* Pt2CsGe2(010) [Fmmm, orthorhombic]: r²SCAN E_surf 0.3 J/m^2
* Ga2CuPN4(110) [Pmn21, orthorhombic]: r²SCAN E_surf 1.4 J/m^2
* cubic antiperovskite Ca3SbN(100): r²SCAN (remark: may be polar) E_surf 1.0 J/m^2
* Mg32TeSe25S6(20-21) [P-6m2, hexagonal]: r²SCAN E_surf 0.6 J/m^2